According to HSEsol, hexagonal GeO2 has a theoretical Eg of 5.4 eV. Experimentally, it has a band gap of 6.6 eV (hexagonal, quartz type).
According to DFT (r2SCAN), a two-dimensional structure of ZrS2 (at the lattice parameters of PtS2) has an EA of 5.5 eV.
According to PET-OMAD-S (machine-learned potential), hexagonal WMo3N4 (space group P-6m2) (strained +1.2% in shear between [11-20] and [1-100]) has a strain energy per atom of 0.726 meV/atom and a shear stress of 1.995 GPa.
At the DFT (r2SCAN) level, monoclinic Ge3Si8C (space group Cm) shows an enthalpy of formation of 0.3 eV atom⁻¹.
At the MACE-MPA-0 (machine-learned potential) level, tetragonal BaCaHf2O6 (space group P4mm) shows an elastic constant C44 of 25.66 GPa, a Poisson's ratio from the Hill-averaged bulk and shear moduli of 0.330, an isotropic aggregate VP of 5.457 km s⁻¹, a speed of sound (shear waves, polycrystal) of 2.752 km s⁻¹ and an elastic Debye temperature θD of 376.5 K.
At the DFT (r2SCAN) level, monoclinic Si7C (space group C2/m) (+0.75% biaxial strain parallel to (001)) shows a unit-cell edge length a of 24.20 Å, a b-axis lattice constant of 3.674 Å, a cell length c of 6.344 Å, a calculated density of 2.467 g cm⁻³, a ⟨dNN⟩ of 2.148 Å and a shortest C–neighbor distance in the first coordination shell of 1.959 Å.
At the HSE06@PBE level, monoclinic MgSnGe2O7 (space group C2) (at the lattice parameters of CdSnGe2O7) shows a theoretical minimum direct band gap of 4.048 eV.
According to PBE+D3(BJ), monoclinic GaB3N2P2 (space group Cm) (+2% biaxial strain parallel to (001)) has a first-shell B bond distance (max.) of 1.688 Å and a strain perpendicular to the (001) plane of -1.049 %.
According to GFN1-xTB (tight binding), monoclinic Ga5P2As2Sb (space group Cm) has an average volume per atom of 24 A^3/atom.
At the DFT (LDA) level, orthorhombic BaPbZr2O6 (space group Pmm2) shows a first-shell O bond distance (max.) of 2.168 Å.
At the DFT (PBEsol) level, orthorhombic HfZrTi2Si8 (space group Amm2) shows an enthalpy of formation of -0.7 eV atom⁻¹.
At the DFT (LDA) level, rutile (TiO2) (+2% [001] uniaxial strain, lateral dimensions fixed) shows a strain energy per atom of 6.450 meV/atom and a uniaxial stress (+ tensile, − compressive) of 10.07 GPa.